| compound | space group | system | method | remark | result |
|---|---|---|---|---|---|
| Hf10Ga6N | #162 | sheared by +2.25% between the [11-20] and [1-100] axes | PBEsol | - | electronic density of states near the Fermi level (within about 0.4 eV) 0.675 states/eV per atom; strain energy per atom 1.925 meV/atom; τ_shear 1.616 GPa |
| MnRh4Au | P-1 | - | HSE06 | - | electronic density of states near the Fermi level (within about 0.4 eV) 0.542 states/eV per atom; spin polarisation in the vicinity of the Fermi level -20.90 %; highest spin magnetic moment among all atomic sites 4.265 μ_B |
| W2Sn3S3Se7 | #156 | - | r²SCAN+rVV10 | - | electronic density of states near the Fermi level (within about 0.4 eV) 0.257 states/eV per atom |
| TaFeB2 | #62 | at the lattice parameters of MoFeB2 | r²SCAN | - | electronic density of states near the Fermi level (within about 0.4 eV) 0.547 states/eV per atom |
| TaV3Au8 | #71 | - | PBEsol | doubtful | electronic density of states near the Fermi level (within about 0.4 eV) 0.634 states/eV per atom; spin polarisation in the vicinity of the Fermi level 6.81 %; highest spin magnetic moment among all atomic sites 1.514 μ_B |
| ordered SnS0.2Se1.6Te0.2 | #156 | - | LDA | - | electronic density of states near the Fermi level (within about 0.4 eV) 0.158 states/eV per atom |
| Ca8Hg6AlCd | Cmmm | - | vdW-DF-C09 | - | electronic density of states near the Fermi level (within about 0.4 eV) 0.590 states/eV per atom |
| MnFeCo2Ni6 | P21/m | - | HSE06 | - | electronic density of states near the Fermi level (within about 0.4 eV) 0.324 states/eV per atom; spin polarisation in the vicinity of the Fermi level -35.08 %; highest spin magnetic moment among all atomic sites 3.841 μ_B |